Simulation summary

| Crystal | Symmetry | Case | Method | Result |
|---|---|---|---|---|
| tetragonal CdLiKSe2 | #119 | on the lattice of KLiMgSe2 | r2SCAN0 | theoretical band gap 3.3 eV |
| SnGe | Imm2 | +1.12% shear strain between [010] and [100] | PET-MAD-S 1.6+D3(BJ) (machine-learned potential) | energy relative to the unstrained cell 0.180 meV/atom; shear stress 0.220 GPa |
| tetragonal NiCaGe | #129 | - | PBEsol+DMFT | theoretical band gap 0.0 eV |
| GaTaO4 | Pnc2 | - | MACE-MPA-0 (machine-learned potential) | highest zone-centre vibration of the computed cell 827.7 cm⁻¹ |